Calculated properties

At the DFT (LDA) level, NbIrPb (F-43m) shows a Voigt–Reuss–Hill shear modulus of 60.25 GPa, a Hill Young's modulus E$_H$ of 163.1 GPa, a c$_{11}$ of 266.2 GPa, a c$_{12}$ of 144.6 GPa and a c$_{44}$ of 59.88 GPa. According to DFT-r2SCAN, Ta$_5$VIrSb (Pmm2) has a Voigt–Reuss–Hill shear modulus of 95.85 GPa, a Hill Young's modulus E$_H$ of 251.0 GPa, a Poisson's ratio from the Hill-averaged bulk and shear moduli of 0.309, a polycrystalline longitudinal sound velocity of 4.757 km/s, a v$_t$ (polycrystal) of 2.500 km/s and an elastic Debye temperature θ$_D$ of 322.5 K.